When gaseous TiCl3(dmp)⁻ (doublet, anion of: trichloro(3-dimethylaminopropyl)titanium) is calculated with ωB97X-D3(BJ), the shortest center-to-ligand Ti-Cl distance is 2.350 angstrom, the maximum Ti–Cl distance (central atom to ligand) is 2.364 angstrom, the central atom–ligand distance d(Ti–C) is 2.150 angstrom, the r(Ti-N) is 2.352 angstrom, the smallest ∠(C–Ti–Cl) is 90 degrees and the maximum C-Ti-Cl angle is 135 degrees.